DFT results

Task: estimate the r2SCAN result for the 12 non-hydroxyl O atoms (those within 4 Å of the defect) at interstitial H (charge -1; as a hydroxyl; nearest metals Ga at 2.3 Å, Zn at 2.6 Å, In at 2.8 Å, In at 2.8 Å and Zn at 2.9 Å) in amorphous InGaZnO4 of low density (5.53 g/cm³) (remark: not checked against measurements; a learned potential made the glass; it may ionize in a larger cell; metals trap two of the electrons, and in HSE06 such forms are almost never as stable as charge +1; includes a lasting rearrangement of the glass; without the cell's charged background, about 0.2 eV higher per unit of positive charge).
Answer: average initial-state O 1s core-level binding energy shift relative to the same atoms in the defect-free structure -0.06 eV